β-Si3N4(0001) with 6.0 Si-H and 6.0 NH per nm², etch step (*N)2(*NH)SiH + HF(g) + H2O(g) → (*N)(*NH)SiHF + *NH + H2O(g) (HF breaking the Si-N back bond (to *N), with H2O as the proton's relay), 1.50 nm² cell; rev-vdW-DF2//r2SCAN+rVV10 (remark: r2SCAN+rVV10 missed its lab check on barriers; a better way to the gas may need less); effective barrier (largest energy rise from an earlier to a later state along the pathway, including desorption): 1.01 eV
N diffusion into the Rh(100) surface, 10.4 at./nm² of adsorbed N (6 per simulation cell), surface-to-subsurface migration of the weakest-bound atom between its most stable sites, final depth up to 2.15 Å, others as surface spectators; BEEF-vdW on rescaled rev-vdW-DF2 geometries (remark: not checked against measurements; metastable, as a structure with two adatoms bonded lies lower; a lower route may have been missed); overall energy barrier without zero-point correction: 0.68 eV
fluorinated w-ZnO(10-10) (11.9 F/nm²), ligand transfer F* + B(NMe2)3 → NMe2* + BF(NMe2)2, which hands NMe2 to a top Zn atom (originally bonded to 4 F and 1 O), 1.34 nm² supercell; HSE06-D3(BJ)//r2SCAN+rVV10 (remark: r2SCAN+rVV10 missed its lab check on barriers; other bonds change too; the path was followed in a higher electronic state; the product has a lower form; the surface is metastable, as it has a lower form); overall activation energy with desorption included, taken as the largest climb from any state to a later one: 1.12 eV
Ni(111) with a terrace F density of 1.2 per nm², etch step *Ni + *F → NiF(g) (the Ni is an adatom, and takes F from the terrace), 0.83 nm² supercell; r2SCAN+rVV10 (remark: not checked against measurements; a higher saddle may lie on the way; the open-shell product is less sure); overall activation energy with desorption included, taken as the largest climb from any state to a later one: 3.56 eV